Computed values

At the r2SCAN+rVV10 level, CuPd(110) in contact with β-gallia-type Al2O3(100) shows a spacing of 2.40 Å.
According to r2SCAN+rVV10 with HSE06 band edges, CaSe(100) with a BeO(10-10) overlayer has a valence offset (film less substrate) of -2.97 eV and a conduction offset (film less substrate) of 3.77 eV.
According to r2SCAN+rVV10, V(111) on a Rb2SnCl6(111) substrate (remark: this method failed a lab check: work of separation) has a work of separation of 2.03 J/m².
At the r2SCAN+rVV10 level, I4/mmm In(101) on P21/c MoO2(010), fit 2 shows a work of separation of 0.903 J/m², a shortest distance across of 2.22 Å and a contact potential of -2.14 eV.